Computed values

At the DFT-PBE level, ScInGa2O6 [R3] (at 6 GPa) (remark: doubtful) shows a hole effective mass (harmonic mean over directions) of 2.826 m_e.